Sc₈C₄S₂TeSe (#44)
functional: AM05
average DOS within approximately ±0.4 eV of the Fermi level: 0.176 states/eV per atom

VHgS₂ (#26), spins alternating (100) planes
functional: HISS
average DOS within approximately ±0.4 eV of the Fermi level: 0.133 states/eV per atom
maximum site-projected spin moment: 1.466 μB

Al₅CoRu₅Nb (#119), at 12 GPa
functional: DFT (PBEsol)
average DOS within approximately ±0.4 eV of the Fermi level: 0.544 states/eV per atom

HfCdMg₃O₆ (#160)
functional: PET-OMat-S (machine-learned potential)
wavenumber of the lowest-lying optical phonon at the Brillouin zone centre (negative if imaginary): 43.47 cm^-1